At the r2SCAN+rVV10 level, a top Al atom (originally bonded to 3 F and 3 O) carrying 2 Me2amd (the surface has 2 F fewer; Me2amd = N,N'-dimethylacetamidinate) on fluorinated α-Al2O3(0001), with 10.2 F per nm² (in a rebuilt form of the surface, 1.37 nm² cell) (remark: the surface has many rebuilt forms, and lower ones may exist) shows an outward displacement of the Al atom of 0.14 Å.